Computed values

We ran r²SCAN+U and HSE06 on K2Co3V2O8(OH)2 in C2/m and found that its frequency of the most intense IR-active phonon is 3562 cm-1, its absolute infrared intensity of the most intense band is 2962 km/mol, its total IR intensity is 13194 km/mol and its ωLO,max is 3589 cm-1. When SrMgTe2 in R-3m is calculated with r²SCAN+rVV10 and r²SCAN, the frequency of the most intense IR-active phonon is 149 cm-1, the absolute infrared intensity of the most intense band is 845 km/mol, the total IR intensity is 1264 km/mol and the ωLO,max is 244 cm-1. When Nd2HgO4 in C2/m is calculated with r2SCAN, the frequency of the most intense IR-active phonon is 269 cm-1, the absolute infrared intensity of the most intense band is 1107 km/mol, the total IR intensity is 4947 km/mol and the ωLO,max is 712 cm-1. When CaLaMo2O8 in I-4 is calculated with r²SCAN+U and HSE06, the frequency of the most intense IR-active phonon is 665 cm-1, the absolute infrared intensity of the most intense band is 3212 km/mol, the total IR intensity is 11332 km/mol and the ωLO,max is 884 cm-1. When AgMgCrF6 in P-31c is calculated with r²SCAN+U and HSE06, the frequency of the most intense IR-active phonon is 440 cm-1, the absolute infrared intensity of the most intense band is 918 km/mol, the total IR intensity is 2295 km/mol and the ωLO,max is 616 cm-1. When ZrGeF6 in P2/c is calculated with r²SCAN+rVV10 and r²SCAN, the frequency of the most intense IR-active phonon is 394 cm-1, the absolute infrared intensity of the most intense band is 793 km/mol, the total IR intensity is 3675 km/mol and the ωLO,max is 615 cm-1. We ran r2SCAN on AgZnPS4 in Pna21 and found that its frequency of the most intense IR-active phonon is 514 cm-1, its absolute infrared intensity of the most intense band is 467 km/mol, its total IR intensity is 2123 km/mol and its ωLO,max is 572 cm-1. When Na6MnSe4 in P63mc is calculated with r²SCAN+rVV10 and HSE06, the frequency of the most intense IR-active phonon is 137 cm-1, the absolute infrared intensity of the most intense band is 354 km/mol, the total IR intensity is 1562 km/mol and the ωLO,max is 257 cm-1. We ran r2SCAN on Sr4O(SeO3)Se2 in Pm and found that its frequency of the most intense IR-active phonon is 661 cm-1, its absolute infrared intensity of the most intense band is 899 km/mol, its total IR intensity is 5472 km/mol and its ωLO,max is 732 cm-1. When CdBeSe2 in Pna21 is calculated with r2SCAN, the frequency of the most intense IR-active phonon is 420 cm-1, the absolute infrared intensity of the most intense band is 264 km/mol, the total IR intensity is 1420 km/mol and the ωLO,max is 517 cm-1. When Tl2HgSiSe4 in I-42m is calculated with r²SCAN+rVV10 and r²SCAN, the frequency of the most intense IR-active phonon is 395 cm-1, the absolute infrared intensity of the most intense band is 619 km/mol, the total IR intensity is 1857 km/mol and the ωLO,max is 415 cm-1. We ran r2SCAN on LaInS3 in Pnma and found that its frequency of the most intense IR-active phonon is 163 cm-1, its absolute infrared intensity of the most intense band is 660 km/mol, its total IR intensity is 2858 km/mol and its ωLO,max is 324 cm-1.